Calculations on a C atom (bonded to 3 H and Al; one of 2 alike) of intact adsorbed AlMe2Cl on α-cristobalite SiO2(101) with 4.9 Si-CH3 per nm² (coverage 0.61 per nm²) with PBEsol ΔSCF on r²SCAN+rVV10 geometries (remark: its lab check passed, but had no case like this) yield a binding energy E$_b$ of the carbon 1s level with respect to the vacuum level of the surface without adsorbates (calibrated to one measured line) of 288.07 eV. With PBEsol ΔSCF on r²SCAN+rVV10 geometries, we obtain for a C atom (bonded to 3 H and C) of intact adsorbed MeCHO on a-HfO$_2$ with OH coverage of 6.7 nm⁻² (surface concentration Γ = 0.84 nm⁻²) (remark: its lab check passed, but had no case like this; one small patch, and a learned potential made the glass; a bond of the surface opens) a binding energy E$_b$ of the carbon 1s level with respect to the vacuum level of the surface without adsorbates (calibrated to one measured line) of 289.55 eV. With PBEsol ΔSCF on r²SCAN+rVV10 geometries, we obtain for a C atom (bonded to 2 H, C and S) of intact adsorbed EtSH on pristine am-InGaZnO$_4$ surface (surface concentration Γ = 0.86 nm⁻²) (remark: its lab check passed, but had no case like this; one small patch, and a learned potential made the glass; at best metastable, as a reacted form is lower) a binding energy E$_b$ of the carbon 1s level with respect to the vacuum level of the surface without adsorbates (calibrated to one measured line) of 291.25 eV. Calculations on a C atom (in C5H9N2, which has no bond to the surface; bonded to H and 2 N) of reacted 1,3-dimethylimidazol-2-ylidene (turned into C5H9N2 (with H from the slab, with no bond to the surface)) on O-terminated TiN(111) (1 ML of O on the sites of the next N layer, with H on one third of the O atoms) (surface concentration Γ = 1.08 nm⁻²) with PBEsol ΔSCF on r²SCAN+rVV10 geometries (remark: its lab check passed, but had no case like this; an idealized termination; other products may be lower; a charge-transfer final state, so the main line may lie higher) yield a binding energy of the C 1s photoemission line (zero at the Fermi level, calibrated using one measured line) of 286.95 eV. With PBEsol ΔSCF on r²SCAN+rVV10 geometries, we obtain for a C atom (bonded to 3 H and C; one of 4 alike) of intact adsorbed Zr(NEtMe)4 on bare α-Al$_2$O$_3$ (0001) substrate (surface concentration Γ = 0.73 nm⁻²) (remark: its lab check passed, but had no case like this) a binding energy E$_b$ of the carbon 1s level with respect to the vacuum level of the surface without adsorbates (calibrated to one measured line) of 289.90 eV. Calculations on a C atom (bonded to 3 H and C) of intact adsorbed (1,3-cyclohexadiene)(methylcyclopentadienyl)iridium on (2×2)-O_fcc/Ir(111) at θ_O = 0.25 (surface concentration Γ = 0.98 nm⁻²) with PBEsol ΔSCF on r²SCAN+rVV10 geometries (remark: its lab check passed, but had no case like this; the hole is probably overscreened in this small cell) yield a binding energy of the C 1s photoemission line (zero at the Fermi level, calibrated using one measured line) of 285.96 eV. With RPBE ΔSCF on r²SCAN+rVV10 geometries, we obtain for a C atom (bonded to 2 H and 2 C) of gaseous cyclopentadiene (CpH) (gas phase, single molecule) a C 1s binding energy (referenced to the vacuum level, calibrated to one measured line) of 290.90 eV and a XPS chemical shift of C 1s vs. C bonded to 4 H in CH$_4$(g) of 0.06 eV. Calculations on a C atom (in CO; bonded to O, and to 3 Ru of the surface; one of 2 alike) of reacted Cr(CO)6 (split into C4CrO4 (on Ru) and 2 × CO (on Ru)) on adsorbate-free Ru(0001) (surface concentration Γ = 0.99 nm⁻²) with RPBE ΔSCF on r²SCAN+rVV10 geometries (remark: its lab check passed, but had no case like this; other products may be lower) yield a binding energy of the C 1s photoemission line (zero at the Fermi level, calibrated using one measured line) of 284.98 eV. With RPBE ΔSCF on r²SCAN+rVV10 geometries, we obtain for a C atom (bonded to 2 H, O and C; one of 2 alike) of gaseous tetrahydrofuran (THF) (gas phase, single molecule) a C 1s binding energy (referenced to the vacuum level, calibrated to one measured line) of 291.84 eV and a XPS chemical shift of C 1s vs. C bonded to 4 H in CH$_4$(g) of 1.00 eV. Calculations on a C atom (bonded to 2 O and C, and to Si of the surface) of intact adsorbed acetic acid on clean (100) surface of silicon with p(2×2) ordering of buckled dimers (surface concentration Γ = 0.85 nm⁻²) with PBEsol ΔSCF on r²SCAN+rVV10 geometries yield a binding energy E$_b$ of the carbon 1s level with respect to the vacuum level of the surface without adsorbates (calibrated to one measured line) of 291.73 eV. With PBEsol ΔSCF on r²SCAN+rVV10 geometries, we obtain for a C atom (bonded to 3 H and O) of intact adsorbed MeOH on hydroxylated w-ZnO(0001) with a bridging OH coverage of 5.6 nm⁻² (surface concentration Γ = 0.92 nm⁻²) (remark: the slab has an unscreened polarization field; the slab's own field lowers the top's lines by roughly 0.2 eV against the substrate's; a bond of the surface opens) a binding energy E$_b$ of the carbon 1s level with respect to the vacuum level of the surface without adsorbates (calibrated to one measured line) of 290.12 eV. With r²SCAN ΔSCF on r²SCAN+rVV10 geometries, we obtain for a C atom (in C3H5O; bonded to 2 H and 2 C) of reacted EtCOOH (split into C3H5O (on Ni and Si) and OH (on Si)) on clean (010) face of orthorhombic NiSi (Pnma, shortest axis b) (surface concentration Γ = 0.89 nm⁻²) (remark: its lab check passed, but had no case like this; the thin slab distorts; the surface is metastable, as it has a lower form; other products may be lower) a binding energy of the C 1s photoemission line (zero at the Fermi level, calibrated using one measured line) of 284.32 eV. Calculations on a C atom (bonded to 3 H and Al; one of 2 alike) of intact adsorbed AlMe2Cl on adsorbate-free Mo(110) (surface concentration Γ = 0.89 nm⁻²) with RPBE ΔSCF on r²SCAN+rVV10 geometries (remark: its lab check passed, but had no case like this; at best metastable, as a reacted form is lower) yield a binding energy of the C 1s photoemission line (zero at the Fermi level, calibrated using one measured line) of 283.52 eV. Calculations on a C atom (bonded to 3 H and Al; one of 2 alike) of gaseous isopropoxodimethylaluminium (AlMe2(OiPr)) (gas phase, single molecule) with r²SCAN ΔSCF on r²SCAN+rVV10 geometries (remark: its lab check passed, but lacked some of these elements) yield a C 1s binding energy (referenced to the vacuum level, calibrated to one measured line) of 289.54 eV, a XPS chemical shift of C 1s vs. C bonded to 4 H in CH$_4$(g) of -1.31 eV, an initial-state C 1s chemical shift referenced to C bonded to 4 H atoms in the free CH$_4$ molecule of -0.41 eV and a final-state effect on the C 1s core-electron binding energy shift from C bonded to 4 H in gaseous CH$_4$ of -0.90 eV. With r²SCAN ΔSCF on r²SCAN+rVV10 geometries, we obtain for a C atom (bonded to H and 2 C) of intact adsorbed aniline on pristine β-Si$_3$N$_4$(0001) (surface concentration Γ = 0.67 nm⁻²) (remark: its lab check passed, but had no case like this; the surface is metastable, as it has a lower form) a binding energy E$_b$ of the carbon 1s level with respect to the vacuum level of the surface without adsorbates (calibrated to one measured line) of 290.57 eV. With r²SCAN ΔSCF on r²SCAN+rVV10 geometries, we obtain for a C atom (bonded to 3 H and N; one of 2 alike) of gaseous N,N-dimethylpropylamine (NMe2Pr) (isolated molecule) a C 1s binding energy (referenced to the vacuum level, calibrated to one measured line) of 291.13 eV, a XPS chemical shift of C 1s vs. C bonded to 4 H in CH$_4$(g) of 0.29 eV, an initial-state C 1s chemical shift referenced to C bonded to 4 H atoms in the free CH$_4$ molecule of 0.92 eV and a final-state effect on the C 1s core-electron binding energy shift from C bonded to 4 H in gaseous CH$_4$ of -0.63 eV. With PBEsol ΔSCF on r²SCAN+rVV10 geometries, we obtain for a C atom (bonded to 3 F and C; C-F 1.34 to 1.35 Å, C-C 1.51 Å) of intact adsorbed hexafluoroacetylacetone (enol) on adsorbate-free Rh(111) (surface concentration Γ = 1.01 nm⁻²) (remark: its lab check passed, but had no case like this) a binding energy of the C 1s photoemission line (zero at the Fermi level, calibrated using one measured line) of 291.32 eV. Calculations on a C atom (bonded to 3 H and C; one of 2 alike) of intact adsorbed AlMe2(OiPr) on Si-terminated bare CoSi$_2$(111) surface (outermost trilayer Si-Co-Si) (surface concentration Γ = 0.91 nm⁻²) with r²SCAN ΔSCF on r²SCAN+rVV10 geometries (remark: its lab check passed, but had no case like this; at best metastable, as a reacted form is lower) yield a binding energy of the C 1s photoemission line (zero at the Fermi level, calibrated using one measured line) of 284.61 eV. With r²SCAN ΔSCF on r²SCAN+rVV10 geometries, we obtain for a C atom (in C8H12Pt; bonded to H and 2 C, and to Ru of the surface; C-C 1.46 to 1.47 Å, C-surface Ru 2.16 Å) of reacted Pt(MeCp)Me3 (split into C8H12Pt (on Al and Ru), CH3 (on Al and Ru) and H (on Ru)) on bare (110) face of RuAl (surface concentration Γ = 1.00 nm⁻²) (remark: its lab check passed, but had no case like this; other products may be lower) a binding energy of the C 1s photoemission line (zero at the Fermi level, calibrated using one measured line) of 284.42 eV. With HSE06 ΔSCF on r²SCAN+rVV10 geometries, we obtain for a C atom (bonded to 3 H and N; C-N 1.46 Å) of intact adsorbed Hf(NMe2)4 on clean m-ZrO$_2$($\bar{1}$11) (surface concentration Γ = 0.75 nm⁻²) (remark: its lab check passed, but had no case like this) a binding energy E$_b$ of the carbon 1s level with respect to the vacuum level of the surface without adsorbates (calibrated to one measured line) of 290.72 eV. With HSE06 ΔSCF on r²SCAN+rVV10 geometries, we obtain for a C atom (in C5H9N2, which has no bond to the surface; bonded to H and 2 N) of reacted 1,3-dimethylimidazol-2-ylidene (turned into C5H9N2 (with H from the slab, with no bond to the surface)) on Si0.5Ge0.5(100)-(2×1), with one H on each dimer atom (coverage 0.82 per nm²) (remark: one random arrangement of the alloy; other products may be lower; a charge-transfer final state, so the main line may lie higher) a binding energy E$_b$ of the carbon 1s level with respect to the vacuum level of the surface without adsorbates (calibrated to one measured line) of 291.25 eV.